Simulation summary

Sb/AlN(0001) interface / r2SCAN with HSE06 band edges (remark: this method failed its lab check) / electron barrier 2.52 eV / hole barrier 3.08 eV
NiB/F-terminated diamond(110) interface / r2SCAN with HSE06 band edges (remark: this method failed its lab check) / electron barrier 1.07 eV / hole barrier 4.23 eV
Pd3B/Ga2AsSb(110) interface / r2SCAN with HSE06 band edges (remark: this method failed its lab check) / electron barrier 0.24 eV / hole barrier 0.17 eV
Sc3InN(100) (Pm-3m)/Ba2ZnBi2(010) (Ibam) stack / r2SCAN+rVV10 with HSE06 band edges (remark: this method failed a lab check: a barrier's change between two metals on one substrate) / electron barrier 0.12 eV / hole barrier -0.08 eV
NbB(010) (Cmcm)/RuGa2(111) (Fddd) stack / r2SCAN+rVV10 with HSE06 band edges (remark: this method failed a lab check: a barrier's change between two metals on one substrate) / electron barrier 0.84 eV / hole barrier -0.25 eV
Nb5Si3/In2AsP(001) interface / r2SCAN with HSE06 band edges (remark: this method failed its lab check) / electron barrier -0.11 eV / hole barrier 0.86 eV
substitutional S on the Ge site at the NiGe(101)/Ge(111) interface, 1.79·10¹⁴ at./cm² / DFT-r2SCAN (remark: an idealized interface; this method failed its lab check) / electron barrier 0.14 eV / hole barrier 0.22 eV
platinum substitution for molybdenum at the MoSi2(110)/Si(111) interface, 1.95·10¹⁴ at./cm² / DFT-HSE06 (remark: another sort of site lies lower; a nearly equal site gives another shift; this method puts another site lower; a lone dopant may differ; an idealized interface; the same calculation in r2SCAN failed its lab check) / electron barrier 0.33 eV / hole barrier 0.82 eV
Cr3Si/6H-SiC(000-1) interface / r2SCAN with HSE06 band edges (remark: this method failed its lab check) / electron barrier 0.97 eV / hole barrier 1.94 eV
interface between amorphous Si0.7Al0.3N1.23 and GaN / r2SCAN with hybrid band edges (remark: a learned potential made the glass; this method failed a lab check: barrier for electrons) / electron barrier 1.546 eV
graphite/monolayer MoSSe (Se side down) / r2SCAN+rVV10 with HSE06 band edges (remark: this method failed a lab check: a barrier's change between two contacts, against spectra) / electron barrier 0.89 eV / hole barrier 1.057 eV
YPt2/H-terminated diamond(110) interface / r2SCAN with HSE06 band edges (remark: this method failed its lab check) / electron barrier 4.42 eV / hole barrier 0.88 eV